| Crystal | Space group | System | Theory | Remark | Result |
|---|---|---|---|---|---|
| Si(100)-(2×1), with one OH and one H on each dimer, and every OH on the same side of the row | - | band of the Si-O stretch of OH bonded to Si (one mode per cell) at the reacting site before the step O-H* + MoO2Cl2 → O-MoO2Cl* + HCl, 1.2 nm² cell | DFT-PBEsol | - | harmonic frequency 789 cm^-1 |
| rock-salt MgO | - | vacancy–H defect pair (v(Mg)–H(i)), charge -1, C4v symmetry, local vibrational mode: the highest of 2, mainly a stretch of O-H | DFT-r2SCAN | - | harmonic vibrational frequency 3470 cm^-1; wavenumber ν̃ in the harmonic approximation for ²H on the defect's H site 2525 cm^-1; harmonic frequency ω with an O atom 0.98 Å away from the defect's H labeled as ¹⁸O instead of ¹⁶O 3459 cm^-1 |
| hexagonal BN | - | B–H defect pair (B(N)–H(i)), at the measured lattice, charge +1, Cs symmetry, local vibrational mode: the highest of 2, mainly a stretch of B-H | DFT-r2SCAN | - | harmonic vibrational frequency 2118 cm^-1; harmonic vibrational frequency (96-site supercell, single k-point) 2138 cm^-1; wavenumber ν̃ in the harmonic approximation for ²H on the defect's H site 1583 cm^-1; ω_harm (defect B: ¹¹B → ¹⁰B) 2126 cm^-1 |
| α-cristobalite SiO2(101) with 2.4 OSiMe3 and 2.4 OH per nm² | - | band of the Si-O stretch of OH bonded to Si (mixed with the motion of the slab's own bonds; 4 modes per cell), 1.6 nm² cell | rev-vdW-DF2 | such values missed their lab check in r2SCAN+rVV10; one of several forms of this termination | ω_harm (intensity-weighted mean) 930 cm^-1 |
| Ge(100)-(2×1), with one OH and one H on each dimer, and every OH on the same side of the row | - | band of the Ge-O stretch of O bonded to Ge and Hf (mixed with the Hf-O stretch of O bonded to Ge and Hf; the higher in wavenumber of 2 such; one mode per cell) at the reacting site after the step O-H* + Hf(NMe2)4 → O-Hf(NMe2)3* + HNMe2, 1.3 nm² cell | r²SCAN+rVV10 | the product may have lower forms | harmonic frequency 869 cm^-1; harmonic wavenumber after deuteration (H → D) 880 cm^-1 |
| beta-Si3N4 | P63/m | Al on Si's site next to C on Si's site, charge 0, C1 symmetry, local vibrational mode: the 2nd highest of 3 | HSE06 at r²SCAN's lattice | - | harmonic vibrational frequency 1260 cm^-1 |
| wurtzite GaN | P63mc | Fe on Ga's site next to P on N's site, charge +1, C3v symmetry, local vibrational mode: the highest of 2, mainly a stretch of Fe-P, in a phonon gap | DFT-r2SCAN | its lab check passed, but had no case like this | harmonic vibrational frequency 428 cm^-1 |
| monoclinic HfO2 | - | H at an interstitial site (H(i)), charge -1, C1 symmetry, local vibrational mode: the highest of 3 | HSE06 at r²SCAN's lattice | - | harmonic vibrational frequency 1510 cm^-1 |
| 4H-SiC | P63mc | Sc on Si's site next to interstitial H, 4H polytype, charge 0, Cs symmetry, local vibrational mode: the highest of 4, mainly a stretch of C-H | DFT-r2SCAN | - | harmonic vibrational frequency 3133 cm^-1; wavenumber ν̃ in the harmonic approximation for ²H on the defect's H site 2296 cm^-1; wavenumber ν̃ in the harmonic approximation (C-13 rather than C-12 at a site 1.08 Å away from the defect's H) 3124 cm^-1 |
| β-Ga2O3 | C2/m | C on O's site, charge +4, at a 4-fold site of Ga and a 3-fold site of O, C1 symmetry, local vibrational mode: the highest of 3 found about its light atoms | PBEsol at r²SCAN's lattice | its lab check passed, but had no case like this; further local modes may be missing | harmonic vibrational frequency (80-site supercell, single k-point) 1384 cm^-1 |
| gaseous NbCl3⁺ | - | doublet, cation of: niobium trichloride | ωB97X-D3(BJ) | - | harmonic vibrational wavenumber (mode 1 of 6, in increasing order) 47 cm^-1; harmonic vibrational wavenumber (mode 2 of 6, in increasing order) 111 cm^-1; harmonic vibrational wavenumber (mode 3 of 6, in increasing order) 112 cm^-1; harmonic vibrational wavenumber (mode 4 of 6, in increasing order) 456 cm^-1; harmonic vibrational wavenumber (mode 5 of 6, in increasing order) 526 cm^-1; harmonic vibrational wavenumber (mode 6 of 6, in increasing order) 526 cm^-1 |
| gaseous CuCl2⁻ | - | singlet, anion of: copper dichloride | ωB97X-D3(BJ) | - | harmonic vibrational wavenumber (mode 1 of 4, in increasing order) 107 cm^-1; harmonic vibrational wavenumber (mode 2 of 4, in increasing order) 107 cm^-1; harmonic vibrational wavenumber (mode 3 of 4, in increasing order) 285 cm^-1; harmonic vibrational wavenumber (mode 4 of 4, in increasing order) 392 cm^-1 |
| gaseous PbBr2 | - | name: lead dibromide | ωB97X-D3(BJ) | - | harmonic vibrational wavenumber (mode 1 of 3, in increasing order) 70 cm^-1; harmonic vibrational wavenumber (mode 2 of 3, in increasing order) 223 cm^-1; harmonic vibrational wavenumber (mode 3 of 3, in increasing order) 234 cm^-1 |
| HfZrO4 | Pc, no. 7 | vacancy–H defect pair (v(O)–H(i)), polar orthorhombic phase, Hf and Zr in alternate (001) planes, charge -3, at a 3-fold site of O, C1 symmetry, local vibrational mode: the highest of 3 | DFT-r2SCAN | - | harmonic vibrational frequency 1602 cm^-1; harmonic vibrational frequency (96-site supercell, single k-point) 1584 cm^-1; wavenumber ν̃ in the harmonic approximation for ²H on the defect's H site 1138 cm^-1 |
| hydroxylated bixbyite In2O3(111) surface with 3.4 bridging OH/nm² | - | band of the bend of OH bonded to three In (the lower in wavenumber of 2 such; 3 modes per cell) at the reacting site after the step O-H* + HfCl4 → O-HfCl3* + HCl, 1.8 nm² cell | rev-vdW-DF2 | such values missed their lab check in r2SCAN+rVV10; noisy force constants; the product may have lower forms | ω_harm (intensity-weighted mean) 732 cm^-1 |
| sapphire (Al2O3) | - | C–Si defect pair (CO–SiAl), charge -1, C1 symmetry, local vibrational mode: the 2nd highest of 2 | RPBE at r²SCAN's lattice | its lab check passed, but had no case like this | harmonic vibrational frequency 953 cm^-1 |
| Ru(0001) (clean) | - | band of the rock of CH3 bonded to N (the highest in wavenumber of 3 such; one mode per cell) at the reacting site before the step NMe2* + H* → HNMe2 (earlier: HNMe2 dissociates at a bond to H), 1.0 nm² cell | DFT-PBEsol | such values missed their lab check in r2SCAN+rVV10 | harmonic frequency 1159 cm^-1 |